Computed values

[r2SCAN+D4] Ag2UO4 (Cmmm) (remark: doubtful: it includes the strain energy of another functional's geometry): formation energy = -1.83 eV per atom
[r2SCAN] Cs2KHTe2O8 (C2/m): formation energy = -1.36 eV per atom
[r2SCAN] LaAgPb (P63mc): formation energy = -0.63 eV per atom
[revTPSS] Sr2CdPd4Sb3 (P-4m2) (remark: doubtful: it includes the strain energy of another functional's geometry): formation energy = -0.73 eV per atom